Computed values

| formula | system | method | remark | result |
|---|---|---|---|---|
| (0001) face of ruthenium with 25% of its hcp hollows filled by oxygen in a 2×2 superstructure | C atom (in C8H10O2Ru; bonded to 3 H and C; one of 2 alike) of the adsorbed product of the step Ru(dmbd)(CO)3 → Ru(dmbd)(CO)2* + CO* (dmbd = 2,3-dimethylbutadiene), coverage 0.99 × 10¹⁴ cm⁻² | r2SCAN ΔSCF on r2SCAN+rVV10 geometries | not checked against measurements; the product may have lower forms | core-level C 1s binding-energy shift (relative to C bonded to 3 H and C in gaseous Ru(dmbd)(CO)3, after adding the adsorbate-free surface's work function) -1.32 eV; initial-state part of the C 1s shift (relative to C bonded to 3 H and C in gaseous Ru(dmbd)(CO)3, after adding the adsorbate-free surface's work function) 0.31 eV; final-state (screening) part of the C 1s shift (relative to C bonded to 3 H and C in gaseous Ru(dmbd)(CO)3, after adding the adsorbate-free surface's work function) -1.63 eV |
| half-monolayer (2×1) phase of O in triply coordinated sites on Mo(110) | C atom (bonded to 2 H, C and Al, and to Mo of the surface) of intact adsorbed AlEt3, coverage 0.89 × 10¹⁴ cm⁻² | RPBE ΔSCF on r2SCAN+rVV10 geometries | not checked against measurements; at best metastable, as a reacted form is lower | core-level C 1s binding-energy shift (relative to C bonded to 2 H, C and Al in gaseous AlEt3, after adding the adsorbate-free surface's work function) -1.15 eV |
| bare α-Al2O3(0001) | C atom (bonded to 2 H, N and C; one of 4 alike) of intact adsorbed Hf(NEtMe)4, coverage 0.73 per nm² | HSE06 ΔSCF on r2SCAN+rVV10 geometries | not checked against measurements | shift in C 1s core binding energy relative to carbon attached to 2 H, N and another C in Hf(NMeEt)4 gas -0.31 eV |
| α-cristobalite SiO₂ (101) with silanol number αOH = 4.9 nm⁻² (single silanols) | C atom (in CH3; bonded to 3 H, and to Si of the surface) of reacted GaMe (split into GaHO (with OH from the slab, with no bond to the surface) and CH3 (on Si)), coverage 0.61 × 10¹⁴ cm⁻² | PBEsol ΔSCF on r2SCAN+rVV10 geometries | not checked against measurements; other products may be lower | core-level C 1s binding-energy shift (relative to C bonded to 3 H and Ga in gaseous GaMe) 0.37 eV |